Computed values

ωB97M-V//ωB97X-D3(BJ) predicts that the gas-phase dissociation Si(OH)(OMe)3⁺ → Si(OMe)3⁺ + OH (remark: not checked against measurements) has a dissociation energy D_0 of 2.20 eV.
rev-vdW-DF2//r²SCAN+rVV10 gives the reaction C3H10NSi* + H2 → C3H11NSi + H* at a full inhibitor layer of hexamethyldisilazane (bound by SiMe3(NHSiMe3) → SiC3H10N* + SiC3H9*; 1.3 per nm²) on Mo (110), bare (1.54 nm² periodic slab model) (remark: r2SCAN+rVV10 missed its lab check on layers' densities and losses; a barrierless path may exist; a higher saddle may lie on the way) a saddle-point energy relative to the isolated reactants of 0.30 eV and a largest Ea from a path minimum of 1.80 eV.
DD-RSH-CAM predicts that Fe on the Si site (FeSi) in β-silicon nitride (remark: this method missed its lab check) has a lowest charge state that is stable of -2 e.
rev-vdW-DF2 gives W(110) with adsorbed WOI₂ (remark: some starts fell apart, so it may be short-lived) an adsorption zero-point energy difference, adsorbed minus free state of 0.02 eV, a q_ads (Bader) of -1.11 e, a Δφ on adsorption at 1.14 nm² per adsorbate of -0.45 eV and a largest harmonic frequency of the adsorbed species of 689 cm-1.
PBE0-D3(BJ)//ωB97X-D3(BJ) predicts that gaseous Ni(MeCp)H (name: hydrido(methylcyclopentadienyl)nickel) (remark: not checked against measurements) has a VIE of 8.03 eV, an adiabatic ionisation potential (AIP) of 7.61 eV and a vertical photodetachment energy of the anion of 1.40 eV.
r²SCAN+rVV10 predicts that antipolar orthorhombic (Pbca) HfO2 (clamped to the polar phase's (011) plane at +2% biaxial strain, in its own lowest orientation) (remark: not checked against measurements) has a ΔE vs. polar Pca21 film of -7.0 meV per formula unit.
r2SCAN predicts that an extra Ru atom in amorphous SiBCN with 8% H (charge +3, mean over cells' lowest sites) (remark: the glass is a bond-switching model; the guest binds to a flaw of the glass in some cells; charge or spin leaves the guest in some cells) has an electrons lost by Ru according to Bader charge analysis of 0.55 e and a net spin moment of 1 μ_B.
r²SCAN+rVV10 predicts that wurtzite AlN with Zn on 8.33% of the cation sites and Ti on 8.33% of the cation sites ((0001) film at +3% biaxial strain, one quasi-random Al40Zn4Ti4N48 cell) has an average Born dynamical charge of Al transverse to the c axis of 2.61 e, an average Born effective charge of Al, ∥ c of 2.81 e, an average Born dynamical charge of Zn transverse to the c axis of 1.85 e, an average Born effective charge of Zn, ∥ c of 2.12 e, an average Born dynamical charge of Ti transverse to the c axis of 3.38 e and an average Born effective charge of Ti, ∥ c of 4.22 e.